DFT results

Calculations on C2H5SH(ads) on clean Ru(10-10) (adsorbed without dissociation, 1.09/nm²) with rev-vdW-DF2 (remark: the same calculation in r2SCAN+rVV10 missed its lab check; at best metastable, as a reacted form is lower in r2SCAN+rVV10) yield an adsorption energy (negative if bound) of -1.96 eV.